## Cs2HgF4 in I4/mmm, (001) surface, 21.4 Å film
DFT (LDA) results
remark: doubtful: it includes the strain energy of another functional's geometry
E_surf: 0.21 J/m^2

## PdCu3 (0001) in P63/mmc, no. 194, film thickness 8.4 Å
MACE-MPA-0 (machine-learned potential) results
E_surf: 1.27 J/m^2

## HfZrBi (100) in Pnma, no. 62, film thickness 11.2 Å
HISS+SOC results
remark: doubtful: it includes the strain energy of another functional's geometry
E_surf: 1.82 J/m^2

## NaSr3Sb2H (100) in Immm, no. 71, film thickness 11.8 Å
DFT-r2SCAN results
E_surf: 0.94 J/m^2

## Ta4Rh5 (100) in I4/mmm, no. 139, film thickness 4.2 Å
r²SCAN+SOC results
remark: doubtful: it includes the strain energy of another functional's geometry
E_surf: 2.89 J/m^2

## Ba2TaAs3 (100) in Cmcm, no. 63, film thickness 19.2 Å
PET-OMAD-S (machine-learned potential) results
E_surf: 0.55 J/m^2

## In3GaP3Sb in Amm2, (010) surface, 8.4 Å film
DFT-PBEsol results
E_surf: 0.69 J/m^2

## TiMoVO6 (100) in P42nm, no. 102, film thickness 4.7 Å
DFT-r2SCAN results
E_surf: 1.10 J/m^2

## CdSn4Se5 (100) in I4/mmm, no. 139, film thickness 8.4 Å
DFT-PBEsol results
E_surf: 0.27 J/m^2

## YPd2Ga (100) in Pnma, no. 62, film thickness 10.9 Å
WC results
remark: doubtful: it includes the strain energy of another functional's geometry
E_surf: 1.71 J/m^2

## Sc3IrGa5 in P-62m, (10-10) surface, 5.7 Å film
DFT-PBEsol results
E_surf: 1.65 J/m^2

## Nb3IrPt2 (101) in P4/mmm, no. 123, film thickness 10.9 Å
BLYP results
remark: doubtful: it includes the strain energy of another functional's geometry
E_surf: 1.99 J/m^2

## ordered W0.5Mo0.5Ge (11-20) in P-6m2, no. 187, film thickness 6.3 Å
DFT-HSE06 results
remark: doubtful: it includes the strain energy of another functional's geometry
E_surf: 2.36 J/m^2

## TiSi2-type TiGe2 (001), film thickness 6.5 Å
DFT-PBEsol results
E_surf: 1.78 J/m^2

## CuBiO3 in P21/c, (001) surface, 12.6 Å film
r²SCAN+D3(BJ)-ATM results
E_surf: 0.51 J/m^2

## TiMoGe4 (110) in F222, no. 22, film thickness 6.4 Å
HSEsol results
remark: doubtful: it includes the strain energy of another functional's geometry
E_surf: 1.46 J/m^2

## La2Pt6Zn in P-3m1, (0001) surface, 12.1 Å film
PET-MAD-S 1.6 (machine-learned potential) results
E_surf: 1.03 J/m^2

## CaLaCo4Ge4 in P4/mmm, (101) surface, 14.8 Å film
PET-OMat-S (machine-learned potential) results
E_surf: 1.31 J/m^2

## VPt7 (100) in I4/mmm, no. 139, film thickness 9.7 Å
MEAM (force field) results
E_surf: 2.43 J/m^2

## TaWC2 (11-20) in P-6m2, no. 187, film thickness 7.4 Å
DFT-HSE06 results
remark: doubtful: it includes the strain energy of another functional's geometry
E_surf: 3.36 J/m^2

## Hf3Si2 in P4/mbm, (101) surface, 4.8 Å film
GAM results
remark: doubtful: it includes the strain energy of another functional's geometry
E_surf: 2.97 J/m^2

## Be2SnSiP4 in I-4, (100) surface, 13.1 Å film
DFT-PBEsol results
E_surf: 1.18 J/m^2

## Hf2TiNbN4 (100) in I-4m2, no. 119, film thickness 4.4 Å
MACE-MPA-0 (machine-learned potential) results
E_surf: 1.35 J/m^2

## PtCuAl (110) in F-43m, no. 216, film thickness 6.1 Å
optB88-vdW results
remark: doubtful: it includes the strain energy of another functional's geometry
E_surf: 1.31 J/m^2